Computed values

LDA gives the (010) surface plane of lapieite (CuNiS3Sb) (11.1 Å thick film) an E_vac − E_VBM of 5.09 eV. r2SCAN gives the Ba2GeO2S2(010) surface in P21/m (9.2 Å thick film) an E_vac − E_VBM of 5.93 eV. HSE03 gives the AsNaS2(100) surface in C2/c (13.2 Å thick film) an E_vac − E_VBM of 5.34 eV. BEEF-vdW gives the AuBiSr(110) surface in F-43m (12.5 Å thick film) an E_vac − E_VBM of 3.78 eV.